Calculated properties

K6OS6Ti2 (space group P21/c)
functional: r2SCAN with spin–orbit coupling
spin splitting ΔE_VB: 0.00 meV
valence-band linear Rashba/Dresselhaus spin-splitting coefficient: 0.00 eV Å
conduction band spin-splitting energy: 0.00 meV
SOC-induced spin-splitting parameter α (conduction band): 0.00 eV Å

AgF11PdZr2 (space group C2/m)
functional: DFT (r2SCAN)
average spin moment per Pd atom including induced moments: 2 Bohr magnetons

Cu2Ni4P6Sr3 (space group Immm)
functional: DFT (r2SCAN)
shortest Ni–P bond length: 2.25 Å
shortest Cu–P bond length: 2.31 Å
shortest Sr–P bond length: 3.13 Å

ordered Ba0.125Sr0.375Ca0.5 (space group Immm)
functional: DFT (r2SCAN)
ω_p: 1.25 eV
rms band velocity at the Fermi level: 2.03 ×10⁵ m/s
ρλ: 70.7 ×10⁻¹⁶ Ω m²
smallest principal plasma frequency: 0.83 eV
max. plasma freq.: 1.54 eV
product of bulk resistivity and mean free path (ρ_0λ) along the optimal axis: 48.3 ×10⁻¹⁶ Ω m²